According to r²SCAN, CeIr2Zn20 (Fd-3m) has a computed band-gap energy of 0.00 eV.
At the r²SCAN level, Sr3Al2(SeO3)6 (R-3c) shows a first-neighbor distance r(Se–O) of 1.66 Å, a first-neighbor distance r(Al–O) of 1.91 Å and a first-neighbor distance r(Sr–O) of 2.57 Å.
According to r²SCAN, ScPtAuIn (F-43m) has a mean Bader charge on scandium atoms of 1.68 e, a mean Bader charge on platinum atoms of -1.34 e, a mean Bader charge on gold atoms of -0.99 e and a mean Bader charge on indium atoms of 0.66 e.
At the r²SCAN+U+rVV10 level, Fe2O(CO3)2 (C2/c) shows an E(VB) − E(VB−1) in the spin channel of the valence-band maximum of 0.04 eV.
According to r²SCAN shifted to the HSE06 gap, Y(CO3)F (P-62m) has a RI at 589 nm (polarization ⊥ c) of 1.71 and a refractive index nc at 589 nm of 1.80.
At the r²SCAN level, ScZr3C2Te2 (P3m1) shows an elastic stiffness C11 of 240 GPa, an elastic stiffness C12 of 68.5 GPa, an elastic stiffness C13 of 80.3 GPa, an elastic stiffness C33 of 252 GPa, an elastic stiffness C44 of 103 GPa and an elastic stiffness C14 of 1.7 GPa.
At the r²SCAN level, Y8PdAg2 (C2/m) shows a plasma frequency ωp of 1.83 eV, a vF,rms of 2.06 ×10⁵ m/s, a λ × ρ0 of 32.3 ×10⁻¹⁶ Ω m², a min. plasma freq. of 1.67 eV, a maximum plasma energy ħω_p of 2.09 eV and a resistivity × MFP along the best axis of 26.9 ×10⁻¹⁶ Ω m².
At the r²SCAN level, FeNiP (P4/nmm) shows an interband contribution to ε2 at 3 eV of 14 and an interband contribution to ε2 at 5 eV of 9.2.
At the r²SCAN level, CaLaMg2In2 (P-3m1) shows an E_form of -0.47 eV atom⁻¹.
According to r²SCAN, Ca2Pd3CuAs4 (P-4m2) has a resistivity × MFP, worst axis of 34.6 ×10⁻¹⁶ Ω m².
At the r²SCAN+U level, Cu3Fe(PO4)4 (Pm) shows an average volume of copper atoms by Bader partitioning of 10.1 Å³, an average volume of iron atoms by Bader partitioning of 8.1 Å³, an average volume of phosphorus atoms by Bader partitioning of 2.8 Å³ and an average volume of oxygen atoms by Bader partitioning of 15.0 Å³.
According to r²SCAN, Ti4AsN3 (P6_3/mmc) has a L* of 85, an a* value of -1, a b* (CIELAB color) of 10 and a C* (CIELAB color) of 10.